Computed values

r2SCAN+rVV10 run on monoclinic MnGe₂Se₄ in C2/m, monoclinic finished: volume per atom = 25.1 Å^3/atom
r2SCAN+U run on monoclinic CuMn₆(P₃O₁₀)(P₂O₇)₂ in P2₁/m, monoclinic finished: total magnetic moment per atom = 0.00 μ_B/atom
r2SCAN+U run on monoclinic NaNi(SO₄)F in C2/c, monoclinic finished: total magnetic moment per atom = 0.00 μ_B/atom
GGA-PBEsol run on half-Heusler MgCuBi finished: theoretical density = 7.75 g cm⁻³, formation energy ΔE_cp relative to the most competing phases = 0 meV per atom, DOS at the Fermi level = 0.18 per eV per atom
r²SCAN run on triclinic Co₂Ni₁₃ in P-1, triclinic finished: bulk elastic modulus = 220 GPa
r²SCAN run on cubic strontium nitride (Sr₃N₂) in Ia-3, cubic finished: total magnetic moment per atom = 0.00 μ_B/atom
r2SCAN+rVV10 run on Ag18Bi5AuSe18 in P1 finished: theoretical density = 7.88 g cm⁻³, formation energy ΔE_cp relative to the most competing phases = 64 meV per atom, E_coh per atom = 3.07 eV per atom
r²SCAN run on (01-18)-oriented rhombohedral ordered YSe₀.₇₅S₀.₂₅ surface in R-3m, rhombohedral finished: r2SCAN E_ads(NH₃, molecular) = -0.93 eV
r²SCAN run on triclinic Zr₁₀N₈H in P-1, triclinic finished: formation energy per atom = -1.70 eV per atom
r2SCAN+rVV10, against HSE06's band edges run on tetragonal Ba₄In₂Te₂Se₅ in P4/mbm, tetragonal, substitutional Ag impurity at the Ba site finished: trap depth of the deepest defect level, relative to the nearest band edge = 0.68 eV, donor transition level below the conduction band minimum = 1.99 eV, Ag acceptor level above the valence band maximum = 0.68 eV
B3LYP run on thortveitite-type indium disilicate finished: theoretical E_g (direct) = 4.89 eV, theoretical density = 4.90 g cm⁻³, formation energy ΔE_cp relative to the most competing phases = -1 meV per atom [expt.: density = 5112 kg/m³]
r²SCAN run on tetragonal Th₃Si₂ in P4/mbm, tetragonal finished: total magnetic moment per atom = 0.00 μ_B/atom